Simulation summary

CsNaHgTe2 (C2/m), As substituting for Te, 1 in 12 by GGA-PBEsol → total spin moment per cell 1 μ_B, largest on-site spin moment 0.386 μ_B
(110) tetragonal intermetallic FePtCu2 surface (P4mm), t_film = 5.7 Å by EAM (force field) → E_surf 2.07 J m⁻²
orthorhombic ordered InP0.125As0.875 (Amm2), iron at the indium position (site 3 of 5), site fraction 1/16 by BEEF-vdW (remark: doubtful: the moment doesn't fit the electron count, so bands are partly filled on this k-mesh) → total spin moment per cell 4.705 μ_B, largest on-site spin moment 3.328 μ_B
tetragonal intermetallic Pt2Ag3 (I4/mmm) by EAM (force field) → average volume per atom 15.7 Å3/atom
(11-20) WZ aluminum arsenide surface, t_film = 6.0 Å by GGA-PBEsol → VBM depth below vacuum 5.46 eV [measured: AlAs (F-43m): ionisation energy 6 eV]
tetragonal intermetallic TaV2Ga (P4/mmm), lead at the gallium position, site fraction 1/8 by r²SCAN → DOS within ~0.4 eV of EF 0.812 states/eV per atom
YCo2Ge2 (P4/nmm) by HSE (remark: doubtful: it includes the strain energy of another functional's geometry) → E_form -0.37 eV/atom
(010) orthorhombic niobium palladium silicide NbPdSi surface (Pnma), t_film = 5.6 Å by HSE12s → work function φ 4.45 eV
(10-10) hexagonal intermetallic Ti2TaCu6 surface (P6/mmm), t_film = 12.6 Å by LDA → DOS within ~0.2 eV of EF 0.913 states/eV per atom
tetragonal intermetallic TaAuAl (P4/nmm) by HSE12s → calculated band-gap energy 0.00 eV
CaCu2Ge (P63/mmc), neutral Cu interstitial, 32-atom cell by GGA-PBEsol → DOS within ~0.4 eV of EF 0.332 states/eV per atom
B2 VRu (Pm-3m), Ca substituting for V, 1 in 16 by PET-OMat-S (machine-learned potential) → substitutional energy 1.43 eV
monoclinic titanium vanadium selenide Ti2VSe6 (C2/m) by HSE03 → magnetic moment per atom 0.17 μB per atom
(10-10) hexagonal intermetallic RhNi3 surface (P6_3/mmc), t_film = 8.8 Å by SevenNet-l3i5 (machine-learned potential) → E_surf 2.09 J m⁻²
monoclinic hafnium zirconium nitride HfZr6N7 (C2/m), neutral missing zirconium atom (site 1 of 3), 28-atom cell, μi = μi(pure element) by optB88-vdW (remark: doubtful: it includes the strain energy of another functional's geometry) → ΔEf 2.90 eV
HfSe3 (P21/m), Au substituting for Hf, 1 in 8 by MS0 (remark: doubtful: it includes the strain energy of another functional's geometry) → substitutional energy 5.46 eV